DFT results

When a Zn atom (neighbours O at 1.87, 1.96, 2.05 and 2.08 Å; nearest metal Ga at 2.79 Å; 2.65 Å from the defect) at interstitial H (charge +1; as a hydroxyl; nearest metals Ga at 2.5 Å, Zn at 2.6 Å, Zn at 2.6 Å, Zn at 2.7 Å and Zn at 2.7 Å) in amorphous In-Ga-Zn oxide (In:Ga:Zn = 1:3:2) is calculated with LAK ΔSCF on r²SCAN geometries (remark: not checked against measurements; a learned potential made the glass; without the cell's charged background, about 0.2 eV higher per unit of positive charge), the zinc 2p core-level binding energy minus its mean value in the film without defects is 0.30 eV. We ran HSE06 (partly with r²SCAN force constants) + T-matrix and Boltzmann transport on a vacancy on O's site in ZnInGaO4 (space group R3m) (ordered model, (1 Zn + 3 In)-coordinated O site, neutral, 1e20 defects/cm³, averaged over directions) (remark: the same calculation in r2SCAN missed its lab check; the real, disordered material conducts heat much less well; probably a little high, from the phonon mesh; a lower structure may have been missed; this charge state may not be the stable one) and found that its relative decrease in lattice thermal conductivity κ_L at 300 K is 30 % and its thermal resistivity increment ΔW (300 K) is 17 m K/kW. When a platinum-on-silicon substitution (Pt_Si) in nickel disilicide (NiSi2) (space group Fm-3m) is calculated with DFT-r2SCAN (remark: not checked against measurements; the real crystal may never be dilute in its defects), the ΔE_f relative to the most stable Pt site (Ni-rich limit set by E_f = 0 for a native defect) is 0.00 eV, the ΔE_f relative to the most stable Pt site (Si-rich limit set by E_f = 0 for a native defect) is 1.85 eV and the ΔE_f relative to the most stable Pt site (midpoint chemical potentials) is 0.73 eV. We ran optB88-vdW//rev-vdW-DF2 on [Al(CH3CH(CH2)CH3)2F] adsorbed on the CoAl(110) slab with both Al and Co in its terminating layer (remark: the same calculation in rev-vdW-DF2 missed its lab check on binding energies; some starts fell apart, so it may be short-lived) and found that its harmonic Gibbs free energy of adsorption at 10 Pa and 200 °C is -0.63 eV, its harmonic Gibbs free energy of adsorption at 10 Pa and 300 °C is -0.31 eV and its harmonic Gibbs free energy of adsorption at 10 Pa and 400 °C is 0.00 eV. We ran ωB97X-D3(BJ) on the transition state of the gas-phase reaction Si(CH3)3(OCH3) + SiF(OH)(OSiH3)2 → Si(CH3)3(OSiF(OSiH3)2) + CH3OH (singlet path; second reactant: a molecular model of a silanol beside a fluoride; surface modeled: silica) and found that its length of the forming H–O bond is 1.03 Å and its Mayer bond index for the forming H-O bond is 0.75. When Ga-substituted 3C-SiC (F-43m, 0.926% of the C sublattice, dopant concentration 4.5×10²⁰ cm⁻³) (periodically doped with neutral impurities, r2SCAN cell parameters from before doping, excluding SOC) is calculated with LAK on r²SCAN geometries (remark: not checked against measurements), the doping-induced shift of the lowest level of the split conduction band edge (minority spin) is -0.050 eV, the weight of the conduction band minimum (CBM) state in its lowest split level, minority spin is 33 %, the shift of the second-lowest minority-spin CBM-derived level upon doping is 0.032 eV and the spectral weight of the second-lowest minority-spin level derived from the conduction-band edge is 66 %. When the reaction aniline → NHPh* + H* (by N-H scission, opening one of the surface's Si-N bonds) on β-Si3N4(0001) surface with OH and NH densities of 6.0 and 6.0 nm⁻², respectively (1.50 nm² supercell, gas pressure 10 Pa) is calculated with transition-state theory on optB88-vdW//r²SCAN+rVV10 (remark: r2SCAN+rVV10 missed its lab check on sticking probabilities; the product can fall back, so it assumes a further step that takes 1 s; the slab has a lower form; with estimated vibrations), the log10(r_net / s⁻¹) per site at 150 °C, competing reactions neglected is -26.6, the log10(r_net / s⁻¹) per site at 250 °C, competing reactions neglected is -24.2, the log10(r_net / s⁻¹) per site at 350 °C, competing reactions neglected is -22.6 and the log10(r_net / s⁻¹) per site at 450 °C, competing reactions neglected is -21.5. When a surface Hf atom (bonded to 7 O; 1.5 Å below the adsorbate-free surface's top heavy atom) beside intact adsorbed O3 on HfO2(-111) (monoclinic, hydroxylated, 2.3 terminal OH nm⁻² + 2.3 bridging OH nm⁻²) (areal coverage of 0.76 per square nanometer) is calculated with PBEsol ΔSCF on r²SCAN+rVV10 geometries (remark: its lab check passed, but had no case like this; less sure for a transition metal in a compound), the Hf 4f7/2 core-level shift with respect to the substrate line is 0.30 eV. When V_Ga in α-gallium nitride (defects of charge -3 at 1×10²⁰ cm⁻³, no scattering by free electrons or holes, mean over crystal directions) is calculated with r²SCAN + T-matrix and Boltzmann transport (remark: this method missed its lab check on dopants that give free carriers; the defect's scattering is probably a little low; a lower structure may have been missed; this charge state may not be the stable one), the lattice contribution to thermal conductivity at 300 K including boundary scattering with L_b = 20 nm is 14.0 W m⁻¹ K⁻¹, the lattice contribution to thermal conductivity at 300 K including boundary scattering with L_b = 100 nm is 26.9 W m⁻¹ K⁻¹ and the lattice contribution to thermal conductivity at 300 K including boundary scattering with L_b = 1000 nm is 48.0 W m⁻¹ K⁻¹. When a Zn atom (bonded to 4 O; 3.74 Å from the defect) at an O vacancy holding one H (charge +1; as H on metal; the missing O was bonded to 1 Ga and 2 Zn; nearest metals Ga at 1.8 Å, Zn at 1.9 Å, Zn at 2.3 Å, Zn at 2.6 Å and Ga at 3.3 Å) in amorphous InGaZnO_x (In/Ga/Zn molar ratio 1/3/6) is calculated with HSE06 on r²SCAN geometries (remark: such values missed their lab check; a learned potential made the glass), the ⁶⁷Zn quadrupole coupling constant (C_Q) is 38.0 MHz. We ran DD-RSH-CAM on Mn incorporated on the C sublattice in β-SiC (remark: a charge may not be stable; a further charge may be stable; this method missed its lab check) and found that its upper limit of the stable charge-state range is 3 e. We ran scalar-relativistic CCSD(T) on a pair of neutral Fe and W atoms in vacuum (lowest-energy electronic solution found, vs. two non-interacting atoms) (remark: not checked against measurements) and found that its interaction energy ΔE_int at 0.9 Å is 213.8 eV. We ran HSE06 on r²SCAN+rVV10 geometries on a vdW heterobilayer (top layer PtSe2, bottom layer HfSe2, 0° twist, AbC AbC stacking) (site letters run upward, cations lowercase and anions uppercase, layers constrained to equal in-plane lattice constants) (remark: not checked against measurements) and found that its VB maximum position w.r.t. the vacuum above the slab (at 0.24 of the Γ→K segment) is -6.062 eV, its layer 1 character of the valence-band maximum (bottom layer = 1) is 25 %, its layer 2 character of the valence-band maximum (bottom layer = 1) is 75 %, its E_CBM at M w.r.t. the vacuum above the top surface is -4.938 eV, its proportion of the conduction-band-edge state localised in layer 1 from the bottom is 99 % and its proportion of the conduction-band-edge state localised in layer 2 from the bottom is 1 %. We ran harmonic transition-state theory on optB88-vdW//rev-vdW-DF2 on CH2NH* dissociation to CH2* + NH* on Si-terminated WSi2(112) (tetragonal phase) (remark: the same calculation in rev-vdW-DF2 missed its lab check on barriers) and found that its log10 of the forward rate coefficient in s⁻¹ at 200 °C is 0.2, its log10 of the forward rate coefficient in s⁻¹ at 300 °C is 2.5, its log10 of the forward rate coefficient in s⁻¹ at 400 °C is 4.1 and its log10 of the reactive sticking coefficient at 300 °C is -0.1. We ran r²SCAN on r²SCAN+rVV10 geometries on the 180-degree domain wall lying in the (100) plane of tetragonal Pb0.833Ca0.167TiO3 (one randomly generated configuration with 180 sites) (remark: not checked against measurements) and found that its domain-wall energy is 240 mJ/m² and its average domain wall migration barrier per unit area for a one-step advance of a flat wall is 182 mJ/m². We ran HSE06 on r²SCAN+rVV10 geometries on layered hexagonal AlN alloyed with Zn and Si (16.7% and 16.7% of the cation sublattice, respectively), flat layers imposed (σ = 0, single SQS configuration, Al32Zn8Si8N48) (remark: not checked against measurements) and found that its relative energy (wurtzite phase = 0) is 328.2 meV per formula unit. We ran PBEsol ΔSCF on r²SCAN geometries on a substitutional iridium dopant (Ir_C) in cubic diamond (carbon) (charge -1, atom: Ir with 13 C at 1.84 to 2.58 Å, part of the defect) (remark: such values missed their lab check, which had only other elements; the frozen core may make Ir's shifts too large) and found that its Ir 4f core-level shift with respect to Ir_C in the +1 charge state is -3.33 eV. When the reaction O-H* + Hf(MeCp)2Me(OMe) → O-Hf(MeCp)2(OMe)* + CH4 (Hf(MeCp)2Me(OMe) = methoxo(methyl)bis(methylcyclopentadienyl)hafnium) on non-crystalline Ta2O5 with 4.7 surface OH groups per square nanometer (1.27 nm² of surface per supercell) is calculated with HSE06-D3(BJ)//r²SCAN+rVV10 (remark: r2SCAN+rVV10 missed its lab check on barriers; one patch of a glass that a learned potential made; the adsorbed molecule has a nearly broken bond; the slab has a lower form), the reaction barrier from the adsorbed state is 0.69 eV. When a Si₂O≡Si• centre near the interface of SiO2 on Si0.75Ge0.25(001) pseudomorphically strained to Si (0.8 Å into the Si0.75Ge0.25 from interface 2, Fermi level at the VBM of Si0.75Ge0.25, against H2 molecules) is calculated with DFT-HSE06 (remark: one site in one model; not checked against measurements), the E_form(q = +1) with respect to the H-passivated site is 0.75 eV, the E_form(q = 0) with respect to the H-passivated site is 1.06 eV and the E_form(q = -1) with respect to the H-passivated site is 2.12 eV. When the band of the Ge-Si stretch of SiH bonded to two Cl and Ge (mixed with the skeletal bend at SiH bonded to two Cl and Ge; one mode per cell) at the reacting site after the step SiH2Cl2(g) → SiHCl2* + H* (at two bonded surface atoms (bare Ge and bare Ge)) on Si(110) covered with hydrogen except at the reacting site (computational cell 1.3 nm² in area) is calculated with DFT-PBEsol (remark: not checked against measurements; the product may have lower forms; rough, from few k-points), the IR band intensity per simulation cell (sum over both field directions parallel to the surface) is 1.5 km/mol. We ran r²SCAN on HSE06 geometries on an iron-on-silicon substitution (Fe_Si) in α-quartz silica (charge -2, spin 2, about C2 symmetry, nucleus: O with 1 Si at 1.55 Å and 1 Fe at 1.95 Å, 1.95 Å from the atom with the most spin, mean of 2 alike) (remark: in a test radical the isotropic part was over 25% off the all-electron value) and found that its a_iso(¹⁷O) is -11.9 MHz and its axial component of the ¹⁷O hyperfine tensor, (A∥ − A_iso)/2 is -1.32 MHz. When the reaction MoH(CO)4(g) + e⁻ → MoH(CO)3⁻(g) + CO(g) is calculated with ωB97M-V//ωB97X-D3(BJ) (remark: not checked against measurements), the minimum energy thermochemically required for the reaction at 0 K is -1.37 eV. When the gas-phase dissociative electron attachment e⁻ + TaCpCl4 → TaCl4⁻ + Cp is calculated with B2GP-PLYP-D3(BJ)//ωB97X-D3(BJ) (remark: not checked against measurements; a ground state's spin is unsure), the minimum energy thermochemically required for the reaction at 0 K is 1.46 eV. When polar orthorhombic (Pca21) ZrO2 with Sc on 6.25% of the cation sites and compensating vacancies on 1.56% of the O sites ((111) film at 0% biaxial strain, one quasi-random Zr30Sc2O63 cell, single domain, axis 1 the long one and 3 along the polarization as counted from fluorite) is calculated with DFT-r2SCAN (remark: not checked against measurements), the piezoelectric charge constant d33,f of a clamped film, perpendicular to the film plane is -1.57 pm/V.